Within r2SCAN, cubic SrTiO3 (Pm-3m) with F on 4.17% of the O sites (2.1×10²¹ cm⁻³) (periodic array of neutral dopants, at the undoped r2SCAN lattice, no spin-orbit coupling) (remark: the same calculation in HSE06 missed its lab check; forms that distort the whole host were lower) is found to have a Fermi level position above the VBM of 2.696 eV, an optical effective mass of electrons m*_opt of 0.866 m₀ and an unscreened plasma energy ħω_p of 1.83 eV. oxalic acid cleavage of the Zr-O bond in Zr(OH)3-OZr(OH)3, a cluster model of ZrO2, in aqueous solution (3 extra explicit H2O, [etchant] = 1 M, incoming ligand coordinates to the metal first) was studied in ωB97M-V/C-PCM//B3LYP-D4 (remark: this method missed its lab check; includes the metal's uptake of water; the metal may hold too few waters; forms with a further bridge, which can be much lower, were left out), where its ΔG of the reactant complex vs. separated reactants (25 °C) equals -91.7 kJ mol⁻¹, its ΔG of the first intermediate (bond unbroken, new non-aqua ligand on the metal) vs. separated reactants at 25 °C equals -156.5 kJ mol⁻¹, its Gibbs free energy of TS2 (Zr–O bond formation) relative to the separated reactants at 25 °C equals -145.0 kJ mol⁻¹, its G(INT2) − G(separated reactants) at 25 °C (bond intact, new non-aqua ligand on the metal) equals -189.9 kJ mol⁻¹, its Gibbs free energy of TS3 (Zr-O bond cleavage) relative to the separated reactants at 25 °C equals -136.3 kJ mol⁻¹ and its ΔG of the product complex vs. separated reactants (25 °C) equals -184.6 kJ mol⁻¹. Within LAK on r2SCAN geometries, an O atom (bonded to 2 Ga and 1 Zn; 3.12 Å from the defect) at an O vacancy (charge 0; the missing O was bonded to 2 Ga and 1 Zn; nearest metals Ga at 1.2 Å, Ga at 1.5 Å, Zn at 2.7 Å, Ga at 3.5 Å and Zn at 3.6 Å) in amorphous Ga-Zn-O with Ga:Zn = 2:1 (remark: such values missed their lab check; a learned potential made the glass; includes a lasting rearrangement of the glass) is found to have an electric quadrupole coupling constant C_Q of the O-17 nucleus of 6.57 MHz. a single Pt adatom at an A step (with a square microfacet) of Mg(0001) was studied in PBEsol (remark: the adatom is metastable, as it's lower once it enters or rearranges the surface), where its E(step foot) − E(terrace) equals -1.195 eV. A Cl atom (in AlCl2; bonded to Al, and to Al of the surface) of the adsorbed product of the step AlCl3 → AlCl2* + Cl* on bare Al(111) (coverage 0.91 per nm²) was studied in r2SCAN ΔSCF on r2SCAN+rVV10 geometries (remark: its lab check passed, but had no case like this; the product may have lower forms), where its Cl 2p3/2 binding energy (referenced to the Fermi level, calibrated to one measured line) equals 199.14 eV. Within ωB97M-V/SMD//B3LYP-D4, the second transition state in the aqueous cleavage of the Si-Ge bond of Si(GeH3)(OH)2-GeH3 (a cluster model of SiGe) by HF with HCl (3 further explicit waters, etchant at 1 mol/L, its parts already together, associative path; at this point: 2 H transfers) is found to have a Wiberg bond index (WBI) for the Si-Ge bond to the departing group of 0.90, an intrinsic atomic orbital (IAO) charge on the Si center of 1.20 e and an IAO charge on the leaving Ge of 0.15 e. Within PBEsol, a single Mo adatom on monolayer 1T-HfSe2 (remark: the same calculation in r2SCAN+rVV10 missed its lab check on barriers; the search for paths was incomplete; a saddle lies slightly off the traced path) is found to have an adatom migration barrier for hopping in the most favourable direction of 1.018 eV. Within r2SCAN + T-matrix and Boltzmann transport, interstitial B in wurtzite BeO (space group P63mc) (charge +3, no free-carrier scattering, 1e20 defects/cm³) (remark: this method missed its lab check on dopants that give free carriers; the defect's scattering is probably a little low) is found to have a mean inverse phonon lifetime at 3 THz from defect-induced force-constant changes alone of 1.1 ns⁻¹, a mean inverse phonon lifetime at 4 THz from defect-induced force-constant changes alone of 13 ns⁻¹, a mean inverse phonon lifetime at 6 THz from defect-induced force-constant changes alone of 53 ns⁻¹, a mean inverse phonon lifetime at 8 THz from defect-induced force-constant changes alone of 66 ns⁻¹, a mean inverse phonon lifetime at 12 THz from defect-induced force-constant changes alone of 180 ns⁻¹ and a mean inverse phonon lifetime at 16 THz from defect-induced force-constant changes alone of 240 ns⁻¹.